Calculated properties

r²SCAN ΔSCF on r²SCAN+rVV10 geometries gives a surface Ti atom (bonded to 8 Si, and to O and C of the adsorbate; level with the adsorbate-free surface's top heavy atom) beside reacted W(CO)6 (split into C6O5W (on Si and Ti) and O (on Si and Ti)) on bare C54-TiSi2(001) (coverage 0.64 per nm²) (remark: its lab check passed, but had no case like this; the thin slab distorts; the surface is metastable, as it has a lower form; other products may be lower) a ΔBE(Ti 2p3/2) vs. the substrate peak of 0.68 eV, an initial-state contribution to the Ti 2p3/2 core-level shift relative to the substrate peak of 1.08 eV and a final-state component of the Ti 2p3/2 CLS (referenced to the substrate line) of -0.40 eV.
rev-vdW-DF2 predicts that the band of the bend of SiH bonded to three Si (4 modes per cell) beside the reacting site before the step Ga(CH3)3(g) → Ga(CH3)2* + CH3* (at two bonded surface atoms (bare Si and bare Si)) on otherwise H-covered Si(110) (1.3 nm² cell) has an intensity-weighted band center in the harmonic approximation of 607 cm^-1.
r²SCAN on HSE06 geometries gives B(Si)-Al(Si) in 4H-carborundum (4H polytype, charge -1, spin 1/2, on the hexagonal site of Si and the quasi-cubic site of Si, about Cs symmetry, nucleus: C with 1 B at 1.60 Å, 2 Si at 1.86 to 1.87 Å and 1 Al at 2.02 Å, 3.19 Å from the atom with the most spin) an integrated spin magnetization in the atom's Voronoi volume of 0.060 electrons.
PBEsol ΔSCF on r²SCAN+rVV10 geometries gives a C atom (in C2H3O2; bonded to 2 O and C) of the adsorbed product of the step OH* + AcOH → OAc* + H2O on hydroxylated β-Ga2O3(010), with 5.8 terminal OH and 5.8 bridging OH per nm² (coverage 0.73 per nm²) (remark: not checked against measurements; the product may have lower forms; less sure, as electrons probably drifted into a level that the hole pulls down) a C 1s binding energy minus that of C bonded to 2 O and C in gaseous AcOH of -1.53 eV.
DFT-PBEsol gives migration of the K interstitial in cubic calcium difluoride (space group Fm-3m) (path: the lowest for long-range travel, charge +1) (remark: not checked against measurements) an activation barrier for hopping of 2.11 eV, a migration volume (positive if pressure raises the barrier) of 8.0 Å^3, a dE_m/dε for in-plane biaxial strain, (001) plane (ε > 0 in tension, min. over orientations) of -75 meV/%, a rate of change of the diffusion barrier with equibiaxial tensile strain in the (001) plane, highest value over orientations of -52 meV/%, a smallest signed change in migration barrier per unit tensile strain over all orientations, uniaxial stress along [110] of -76 meV/% and a highest change in migration barrier per unit tensile strain over all orientations, uniaxial stress along [110] of 49 meV/%.
r²SCAN + T-matrix and Boltzmann transport predicts that Mn(Sn) in rutile tin(IV) oxide (space group P42/mnm) (charge q = 0, 2S = 3, n_def = 1×10²⁰ cm⁻³) (remark: this method missed its lab check; leaves out scattering by the defect's spin or reorientation) has a κ_L (⊥ c, 300 K) of 35.9 W/mK and a lattice thermal conductivity along the c axis at 300 K of 50.7 W/mK.
r²SCAN+rVV10 predicts that a shorted thin-film capacitor of wurtzite-structured Ga0.67Sc0.33N(0001) with Zr-terminated ZrN(111) as top and bottom electrodes (8 cation planes thick, ordered alloy with zigzag chains of the rarer cation, rock-salt ZrN strained to fit the film, single domain, at the interface that the polarization points away from) (remark: not checked against measurements; an interface reacted) has a Sc(film)–Zr(electrode) contacts per unit interface area of 10.6 per nm², a closest Sc(film)···Zr(electrode) contact of 3.09 angstrom and a ⟨d⟩ of Sc(film)–Zr(electrode) contacts of 3.10 angstrom.
DFT-PBEsol predicts that the band of the bend of OH bonded to Si (one mode per cell) at the reacting site before the step Hf-O-H* + InMe3 → Hf-O-InMe2* + CH4 (earlier: HfCl4 binds at O-H and loses Cl as HCl, then H2O replaces the grafted group's Cl with OH, releasing HCl (three times)) on α-cristobalite SiO2(101) with a single-silanol density of 4.9 nm⁻² (cell area 1.6 nm²) (remark: not checked against measurements) has an infrared intensity per cell for polarization perpendicular to the surface of 21 km/mol.
DFT-HSE06 gives nitrogen on the oxygen site near the interface of a-Al2O3 on a-InGaZnO4 (6.6 Å into the a-InGaZnO4 from interface 2) (remark: one site in one model; the glass itself may hold the carrier; includes a wider rearrangement of the stack; an unsure charge correction; this method missed its lab check) a (+5/-1) charge transition level above the VBM of amorphous InGaZnO4 of 2.03 eV.
r²SCAN on HSE06 geometries gives W(Hf)-Si(Hf) in m-hafnium(IV) oxide (charge -1, spin 1/2, about C1 symmetry, nucleus: O with 1 Si at 1.67 Å and 2 Hf at 2.11 to 2.19 Å, 4.89 Å from the atom with the most spin) (remark: may be spin-contaminated; in a test radical the isotropic part was over 25% off the all-electron value) an isotropic ¹⁷O HFCC of 63.3 MHz and an A_dip(¹⁷O) (A∥ = A_iso + 2A_dip) of 8.31 MHz.
DFT-PBEsol predicts that Re_Ta at the 71° mixed 1/2⟨111⟩ dislocation in cubic elemental tantalum (space group Im-3m) (dislocation with b = 1/2⟨111⟩ lying along ⟨111⟩ in the (110) slip plane, defect–image distance 8.5 Å along the line) has a distance between Re and its closest neighboring atom in the bulk of 2.78 angstrom and a q_Löwdin(Re), bulk of 0.18 e.
r²SCAN+rVV10 gives the reaction Zr(OCH3)* + 3 F* → Zr vacancy + ZrF3(OCH3)(g) at a top Zr atom (originally bonded to 6 F) on amorphous ZrF4 (1.39 nm² surface cell) (remark: not checked against measurements; one site of one small amorphous model) a desorption energy of the volatile etch product of 3.32 eV.